DFT results

beta-FeSe (P4/nmm), (001) face, top layer Se, then 2 Fe | r2SCAN+rVV10 | local magnetic moment of the topmost Fe atoms 3.05 Bohr magnetons
FeCoSn2 (P2/m), (101) surface, ending in half a plane of Sn over half a plane of Fe, half a plane of Sn and 2 Sn | r2SCAN | local magnetic moment of the topmost Fe atoms 2.80 Bohr magnetons | local magnetic moment of the topmost Co atoms 1.38 Bohr magnetons
Co5Ni4 (I4/mmm), (110) face, top layer CoNi2, then 3 Co | r2SCAN | local magnetic moment of the topmost Ni atoms 0.84 Bohr magnetons | local magnetic moment of the topmost Co atoms 2.09 Bohr magnetons
Fe6AlGe (P4/mmm), (112) surface, ending in Fe6AlGe over Fe6AlGe | r2SCAN | local magnetic moment of the topmost Fe atoms 2.79 Bohr magnetons
Y2In (P63/mmc), (11-20) face, top layer Y2In, then Y2In | r2SCAN | local magnetic moment of the topmost Y atoms 0.23 Bohr magnetons
BaCo2(PO4)2 (R-3), (0001) face, top layer Co, then 3 O | r2SCAN+U | local magnetic moment of the topmost Co atoms 2.44 Bohr magnetons
FeB2O4 (P-1), (010) surface, ending in O over B | r2SCAN+U | local magnetic moment of the topmost Fe atoms 3.39 Bohr magnetons
double perovskite Ca2CrSbO6, (10-1) face, top layer 2 O, then O | r2SCAN+U | local magnetic moment of the topmost Cr atoms 2.21 Bohr magnetons
Gd3CI3 (P21/m), (10-1) face, top layer 2 I, then Gd | r2SCAN+rVV10 | local magnetic moment of the topmost Gd atoms 7.02 Bohr magnetons
U2Mo3Si4 (P21/c), (001) face, top layer half a layer of Mo, then U | r2SCAN | local magnetic moment of the topmost Mo atoms 0.16 Bohr magnetons | local magnetic moment of the topmost U atoms 2.42 Bohr magnetons
Sr2CoWO6 (P-1), (1-10) face, top layer half a layer of Co, then SrO2 | r2SCAN+U | local magnetic moment of the topmost Co atoms 2.34 Bohr magnetons
Ba2La2NiTe2O12 (R-3), (0001) surface, ending in Ba over 3 O | r2SCAN+U | local magnetic moment of the topmost Ni atoms 1.71 Bohr magnetons